Computed values

clean (0001) facet of Ru, reaction [C6H15O3Si]* + MoO2Cl2 → Cl* + [C6H15O3Si]MoO2Cl* at a full inhibitor layer of trimethoxy(propyl)silane (bound by Si(nPr)(OMe)3 → SiC6H15O3* + ½ H2; 1.9 per nm²), 1.57 nm² cell, gas at 10 Pa
functional: transition-state theory on optB88-vdW//r2SCAN+rVV10
remark: not checked against measurements; from a constrained structure, not a true saddle; the adsorbed precursor is ionized, so this holds only at about one per cell; the top may be a constrained point on the way into the layer; with estimated vibrations
log10 of the rate constant from the adsorbed state in s⁻¹ at 400 °C: 6.3

a-Al₂O₃ (7.2 OH/nm²), reaction Mo(CO)6 → Mo(CO)5* + CO at a full inhibitor layer of ethanol (bound by EtOH + OH* → C2H5O* + H2O; 5.4 per nm²), 1.11 nm² cell, gas at 10 Pa
functional: transition-state theory on ωB97M-V//r2SCAN+rVV10
remark: not checked against measurements; a higher saddle may lie on the way; a surface atom is drawn up, over an unknown barrier; an unconfirmed saddle; one patch of a glass that a learned potential made; the slab has a lower form; with estimated vibrations
log10 of the rate constant from the adsorbed state in s⁻¹ at 250 °C: -15.0

OH-terminated amorphous SiO₂ (4.1 groups/nm²) bearing O-Ru(PhEt)(Et-chd·H)* formed from Ru(PhEt)(Et-chd) and O-H*, reaction Ru(PhEt)(Et-chd·H)* + H2 → Ru(Et-chd·H)(H2)* + PhEt, 1.45 nm² cell, gas at 10 Pa
functional: transition-state theory on rev-vdW-DF2//r2SCAN+rVV10
remark: not checked against measurements; a lower path may exist; from a constrained structure, not a true saddle; one patch of a glass that a learned potential made; the precursor's own reaction is doubtful; the slab has a lower form; with estimated vibrations
log10 of the rate constant from the adsorbed state in s⁻¹ at 250 °C: -9.2

a-Si₃N₄ slab terminated by NH₂ (4.3 nm⁻²) and NH (4.3 nm⁻²), reaction N-H* + Hf(NMe2)4 → N-Hf(NMe2)3* + HNMe2 (Hf(NMe2)4 = tetrakis(dimethylamido)hafnium) at a full inhibitor layer of benzotriazole (bound by benzotriazole + NH2* → C6H4N3* + NH3; 3.4 per nm²), 1.16 nm² cell, gas at 10 Pa
functional: transition-state theory on optB88-vdW//r2SCAN+rVV10
remark: not checked against measurements; from a constrained structure, not a true saddle; its edge-sharing tetrahedra may be unusually reactive; one patch of a glass that a learned potential made; the slab has a lower form; with estimated vibrations
log10 of the rate constant from the adsorbed state in s⁻¹ at 250 °C: -30.9

clean (110) facet of Mo, reaction Mo(NtBu)2(NMe2)2 → Mo(NtBu)(NMe2)2* + NtBu* (Mo(NtBu)2(NMe2)2 = bis(tert-butylimido)bis(dimethylamido)molybdenum) at a full inhibitor layer of butanethiol (bound by BuSH → C4H9S* + ½ H2; 5.9 per nm²), 1.54 nm² cell, gas at 10 Pa
functional: transition-state theory on rev-vdW-DF2//r2SCAN+rVV10
remark: not checked against measurements; a surface atom is drawn up, over an unknown barrier; from a constrained structure, not a true saddle; the top may be a constrained point on the way into the layer; with estimated vibrations
log10 of the rate constant from the adsorbed state in s⁻¹ at 250 °C: -74.4

clean (110) facet of W, reaction [CH2O]* + Hf(NMe2)4 → NMe2* + [CH2O]Hf(NMe2)3* (Hf(NMe2)4 = tetrakis(dimethylamido)hafnium) at a full inhibitor layer of trimethoxy(propyl)silane (bound by Si(nPr)(OMe)3 → SiC5H13O2* + CH2O* + ½ H2; 2.0 per nm²), 1.48 nm² cell, gas at 10 Pa
functional: transition-state theory on rev-vdW-DF2//r2SCAN+rVV10
remark: not checked against measurements; an unconfirmed saddle; with estimated vibrations
log10 of the rate constant from the adsorbed state in s⁻¹ at 250 °C: -12.7

a-HfO₂ (6.7 OH/nm²), reaction Hf(NMe2)4 → HfC8H24N4(H)* (in which the surface's O-H bond parts, with what it took from the surface in brackets; Hf(NMe2)4 = tetrakis(dimethylamido)hafnium) at a full inhibitor layer of butylphosphonic acid (bound by BuPO3H2 + OH* → PC4H10O3* + H2O; 3.3 per nm²), 1.19 nm² cell, gas at 10 Pa
functional: transition-state theory on optB88-vdW//r2SCAN+rVV10
remark: not checked against measurements; an unconfirmed saddle; one patch of a glass that a learned potential made; with estimated vibrations
log10 of the rate constant from the adsorbed state in s⁻¹ at 250 °C: -2.4

hydroxylated m-ZrO₂(1̄11) slab carrying 4.5 bridging OH per nm², reaction Ru(tmm)(CO)3 → RuC7H6O3* (in which its C bonds to the surface's O; Ru(tmm)(CO)3 = tricarbonyl(trimethylenemethane)ruthenium), 1.33 nm² cell, gas at 10 Pa
functional: transition-state theory on HSE06-D3(BJ)//r2SCAN+rVV10
remark: r2SCAN+rVV10 missed its lab check on sticking probabilities; with estimated vibrations
log10 of the rate constant from the adsorbed state in s⁻¹ at 250 °C: 4.8